Simulation summary

1. Ge1 Mg1 O2 [Cm]: r2SCAN+rVV10 mean distance from the Mg site to its 4 nearest neighbours 2.006 Å
2. Be1 Hg1 Mg1 Se3 [Cm]: DFT-HSE06 mean distance from the Mg site to its 4 nearest neighbours 2.557 Å
3. Mg5S2SeTe2 [Cm]: DFT-HSE06 mean distance from the Mg site to its 4 nearest neighbours 2.616 Å
4. Mg6SSe2Te3 [Pm]: DFT-PBEsol mean distance from the Mg site to its 4 nearest neighbours 2.661 Å
5. Hg1 Mg4 S4 Te1 [Cm]: DFT-r2SCAN mean distance from the Mg site to its 4 nearest neighbours 2.504 Å
6. ordered Mg0.6Zn0.4Te [Cm]: DFT-PBEsol mean distance from the Mg site to its 4 nearest neighbours 2.779 Å
7. BeMg2Te2Se [Cm]: DFT-PBEsol mean distance from the Mg site to its 4 nearest neighbours 2.672 Å
8. Ag1 In1 Mg1 Te3 [Cm]: DFT-r2SCAN mean distance from the Mg site to its 4 nearest neighbours 2.796 Å
9. Ge2 Mg1 O7 Ti1 [C2]: DFT-HSE06 mean distance from the Mg site to its 4 nearest neighbours 2.021 Å
10. Cd2 Mg3 S2 Te3 [Cm]: DFT-r2SCAN mean distance from the Mg site to its 4 nearest neighbours 2.676 Å
11. Cs1 I5 Mg2 [C2]: DFT-r2SCAN mean distance from the Mg site to its 4 nearest neighbours 2.737 Å